Calculated properties

Within r²SCAN, AgCu3Ca8 (space group P422, #89) is found to have a calculated band gap E_g of 0.0 eV.